tetragonal Zn5Hg2Se7 [#119] was studied in DFT (PBEsol), where its density equals 6.312 g/cm³, its mean distance to the nearest neighbour equals 2.488 Å, its lattice constant a equals 4.062 Å, its lattice constant c equals 40.83 Å and its mean distance from the Se site to its 4 nearest neighbours equals 2.503 Å. tetragonal ZnPd2Ag [#123] (initially P4/mmm) was studied in hybrid DFT (HSE06), where its lowest optical phonon at the zone centre (negative if imaginary) equals 109.0 cm⁻¹. monoclinic Bi2HfBaO8 [#12] was studied in DFT (r2SCAN), where its theoretical band gap equals 0.87 eV. tetragonal GeSnTe2 [#123] was studied in DFT (PBEsol), where its volume equals 28.5 Å³/atom. trigonal GaZnCuO3 [#156] was studied in rev-vdW-DF2, where its density of states within about 0.2 eV of the Fermi level equals 0.851 states/eV per atom. Within LAK, rhombohedral In6BSb7 [#146] is found to have a theoretical band gap of 0.42 eV. rhombohedral CuAg3Se2 [#166] was studied in hybrid DFT (HSE06) (remark: doubtful: it includes the strain energy of another functional's geometry), where its formation energy equals -0.14 eV/atom. hexagonal Fe6MnGe [#187] (+1.2% strain applied along the [11-20] axis) was studied in DFT (PBEsol) (remark: doubtful), where its volume equals 10.8 Å³/atom. Within LDA+SOC, cubic CrH3 [#221] is found to have a density of states within about 0.2 eV of the Fermi level of 0.407 states/eV per atom, a largest spin moment on one atom of 1.694 μB and a largest orbital moment on one atom, in size of 0.006 μB. Within hybrid DFT (HSE06), trigonal HgCd7S6Se2 [#156] is found to have a theoretical smallest direct gap of 1.191 eV. Within DFT (r2SCAN), tetragonal FeCaSb2 [#129] is found to have a density of states within about 0.2 eV of the Fermi level of 0.456 states/eV per atom and a largest spin moment on one atom of 2.908 μB. tetragonal CdRbCl2Br [#123] was studied in DFT-LDA, where its electron effective mass equals 0.19 m_e. Within DD-r2SCANH, monoclinic ZnMg5Be2S8 [#5] is found to have a theoretical smallest direct gap of 5.166 eV. Within DFT (PBEsol), NaMnAsO4 [I-4] is found to have an electron effective mass of 0.41 m_e. Within hybrid DFT (HSE06), orthorhombic IrMg2Ca [#63] is found to have a density of states within about 0.2 eV of the Fermi level of 0.340 states/eV per atom. Within DFT (PBEsol), rhombohedral ZrPdF6 [#148] (at 6 GPa) is found to have a reflectance at 589 nm of 5.339 %, a refractive index at 589 nm of 1.601, an extinction coefficient at 589 nm of 0.009, a refractive index at 193 nm of 1.525 and an extinction coefficient at 193 nm of 0.182.